DFT results

We ran HISS on CaMnCr$_4$Se$_8$ [No. 216] and found that its net magnetic moment is 1.21 μB/atom.